Compound  Case  Theory  Remark  0 K thermochemical threshold energy [eV]
Cl atom elimination from WHCl2 upon gas-phase electron capture to leave the WHCl⁻ anion  -  B2GP-PLYP-D3(BJ)//ωB97X-D3(BJ)  not checked against measurements  3.24
gas-phase DEA channel SnH(CH=CH2) + e⁻ → SnH⁻ + C2H3  -  ωB97M-V//ωB97X-D3(BJ)  not checked against measurements  1.64
gas-phase dissociative ionization e⁻ + Ti(NMe2)2 → Ti(NMe2) + NMe2⁺ + 2 e⁻  -  r²SCAN-D4//ωB97X-D3(BJ)  not checked against measurements; a ground state's spin is unsure; the ion is taken intact, though it has a lower isomer  12.09
gas-phase ion-pair formation e⁻ + 1,3-C4F6 → CF2CFCFCF⁺ (rearranged) + F⁻ + e⁻  parent molecule: hexafluoro-1,3-butadiene  r²SCAN-D4//ωB97X-D3(BJ)  not checked against measurements  9.23
gas-phase dissociative electron attachment e⁻ + AlH2(nBu) → AlH(nBu)⁻ + H  -  ωB97M-V//ωB97X-D3(BJ)  not checked against measurements  2.67
gas-phase dissociative electron attachment e⁻ + GaMe2(SiMe3) → GaMe2 + SiMe3⁻  -  B2GP-PLYP-D3(BJ)//ωB97X-D3(BJ)  not checked against measurements  2.18
gas-phase dissociative ionization e⁻ + GeH(NMe2) → GeH⁺ + NMe2 + 2 e⁻  -  B2GP-PLYP-D3(BJ)//ωB97X-D3(BJ)  not checked against measurements  11.13
gas-phase dissociative electron attachment e⁻ + As(SiMe3)Cl2 → As(SiMe3)Cl + Cl⁻  -  r²SCAN-D4//ωB97X-D3(BJ)  not checked against measurements  -0.33